VNBr2 in C2/m by HSE06+D3 → computed electronic band gap 2.99 eV
YMgAg in P-62m by GGA-PBE → magnetic moment 0.00 μB per atom
orthorhombic KThF5 (potassium thorium fluoride) in P2_12_12_1 by r²SCAN → formation enthalpy -4.03 eV atom⁻¹
triclinic SnK4Sb2F14 in P-1 by HSE06 → computed lowest direct bandgap 5.73 eV
monoclinic PbSiSe3 in P2_1/c by r2SCAN+rVV10 → computed lowest direct bandgap 1.83 eV
trigonal Ca2MgSi6 (calcium magnesium silicide) in P-3m1 by r²SCAN → computed electronic band gap 0.00 eV
tetragonal YCd2 intermetallic in P4/mmm by r²SCAN → compression modulus 58 GPa
Cs2Tl7I9 in C2/m by GGA-PBE → crystallographic density D_x 3.45 g/cm3, energy relative to competing phases 51 meV/atom, atomization energy per atom 2.35 eV atom⁻¹
triclinic Sr4Co3RhO12 (strontium cobalt rhodium oxide) in P1 by HSE06 → Heyd–Scuseria–Ernzerhof (HSE06) energy gap E_g 1.15 eV
trigonal NiCuAl intermetallic in P-3m1 by r²SCAN → modulus of rigidity 54 GPa, Young's modulus 146 GPa
monoclinic CsBaTa2S6 (cesium barium tantalum sulfide) in Cm by GGA-PBEsol → magnetic moment 0.00 μB per atom
hexagonal BeHfN2 (beryllium hafnium nitride) in P6_3mc by r²SCAN → crystallographic density D_x 8.61 g/cm3, energy relative to competing phases 150 meV/atom, atomization energy per atom 6.39 eV atom⁻¹